DFT results

compound & space group & method & remark & total magnetic moment per atom [μB/atom] \\
\hline
CrMo2O6 & P42/mnm & r²SCAN+U & - & 0.7 \\
V2ScNa3O8 & Pnnm & r2SCAN meta-GGA & - & 0.0 \\
K40Cu7AsO16Se8 & P1 & HSEsol & - & 0.0 \\
Sr3Pd & P21/c & r²SCAN+rVV10 & - & 0.0 \\
Cu4S3 & P63/m & GGA-PBEsol & - & 0.0 \\
Ag24As7PS32 & Cm & r²SCANh & - & 0.0 \\
Al2NiTi & P4/mmm & r²SCAN+rVV10 & - & 0.0 \\
Hf8Cd2Al2N5 & P3m1 & GGA-PBEsol & - & 0.0 \\
Co3Ni2Cu & P4/mmm & r2SCAN meta-GGA & the magnetic order is undecided & 1.1 \\
FeNiBiSbS2 & P21 & r²SCAN+rVV10 & - & 0.0 \\
wolframite-type TaScO4 & - & r2SCAN meta-GGA & - & 0.0 \\
HgLiBO3 & P3 & r2SCAN meta-GGA & - & 0.0 \\
HgCl2 & P42/mnm & r²SCAN+rVV10 & - & 0.0 \\
Sn2Ge2Te2SeS & Pmc21 & optB86b-vdW & - & 0.0 \\
Zn3Cu2Ir2 & Ibam & r2SCAN meta-GGA & - & 0.0 \\
Fe16HgGe7O32 & Cm & r²SCAN+U & the magnetic order is undecided & 0.0 \\
Mg12Zn7Al2 & Cmmm & r2SCAN meta-GGA & - & 0.0 \\
Ga8Ru2Ba & Pbam & r2SCAN meta-GGA & - & 0.0 \\
RuTi6Te2 & P-62m & r2SCAN meta-GGA & - & 0.0 \\
Zr28Ti8In8Pb5SnC20Bi6Te & Cm & r2SCAN meta-GGA & - & 0.0 \\
AlSc5 & P-6m2 & r2SCAN meta-GGA & - & 0.0 \\
Ba8Hf8O25 & Pmmm & r2SCAN meta-GGA & - & 0.0 \\
Al4InNa3K2Rb6F24 & Cm & r2SCAN meta-GGA & - & 0.0 \\
ULu2PbO8 & I-4m2 & HSE06 hybrid DFT & - & 0.0 \\
Ru8Ag8O27 & R3m & r2SCAN meta-GGA & - & 0.3 \\
WTiTe4 & P21/m & r²SCAN+rVV10 & - & 0.0 \\
Y2CBr2 & R-3m & rev-vdW-DF2 & - & 0.0 \\
Ti2BP & P63/mmc & r2SCAN meta-GGA & - & 0.0 \\
TiGe2O4 & P42/mbc & r2SCAN meta-GGA & - & 0.0 \\
InK3Sb2 & P21/c & r²SCAN+rVV10 & - & 0.0 \\
HfNTe & C2/m & r2SCAN meta-GGA & - & 0.0 \\
TaCa4O4 & P4/nmm & r2SCAN meta-GGA & the magnetic order is undecided & 0.0 \\